{"formula": "O-covered TiN(111) (1 ML O in the sites the next N layer would occupy), 1/3 of the O carrying H", "case": "tetraisopropoxohafnium adsorbed, 1.62 nm² cell", "xc": "r2SCAN+rVV10", "remark": "not checked against measurements", "molecular adsorption energy (negative if bound) [eV]": -2.86}
{"formula": "a-HfO₂ (6.7 OH/nm²) bearing O-WF₅* from O-H* + WF₆ → O-WF₅* + HF", "case": "H2 adsorbed, 1.19 nm² cell", "xc": "rev-vdW-DF2//r2SCAN+rVV10", "remark": "not checked against measurements; one patch of a glass that a learned potential made; the precursor's own reaction is doubtful", "molecular adsorption energy (negative if bound) [eV]": -0.10}
{"formula": "amorphous SiO2 with 4.1 OH per nm², carrying the product of O-H* + CoCp(CO)2 → O-Co(CO)2* + CpH", "case": "H2 adsorbed, 1.45 nm² cell", "xc": "optB88-vdW//r2SCAN+rVV10", "remark": "not checked against measurements; one patch of a glass that a learned potential made; the precursor's own reaction is doubtful; the slab has a lower form", "molecular adsorption energy (negative if bound) [eV]": -0.05}
{"formula": "bare Cu(111)", "case": "H2O adsorbed on a full inhibitor layer of octylphosphonic acid (bound by OctPO3H2 → PC8H18O3* + ½ H2; 5.4 per nm²), 1.48 nm² cell", "xc": "optB88-vdW//r2SCAN+rVV10", "remark": "r2SCAN+rVV10 missed its lab check on layers' densities and losses; includes a rearrangement of the surface", "molecular adsorption energy (negative if bound) [eV]": -0.11}
{"formula": "bare W(110)", "case": "tris(dimethylamino)silane adsorbed on a full inhibitor layer of aniline (bound by aniline → C6H6N* + ½ H2; 2.7 per nm²), 1.48 nm² cell", "xc": "rev-vdW-DF2//r2SCAN+rVV10", "remark": "not checked against measurements", "molecular adsorption energy (negative if bound) [eV]": -0.73}
{"formula": "(0001)-oriented β-Si₃N₄ surface functionalized with chlorine at 6.0 atoms/nm² and NH at 6.0 groups/nm²", "case": "(cyclopentadienyl)tris(dimethylamido)hafnium adsorbed, 1.50 nm² cell", "xc": "HSE06-D3(BJ)//r2SCAN+rVV10", "remark": "not checked against measurements", "molecular adsorption energy (negative if bound) [eV]": -0.70}
{"formula": "bare Ru(0001)", "case": "triethylaluminium adsorbed on a full inhibitor layer of butanethiol (bound by BuSH → C4H9S* + ½ H2; 5.7 per nm²), 1.57 nm² cell", "xc": "optB88-vdW//r2SCAN+rVV10", "remark": "not checked against measurements", "molecular adsorption energy (negative if bound) [eV]": -0.70}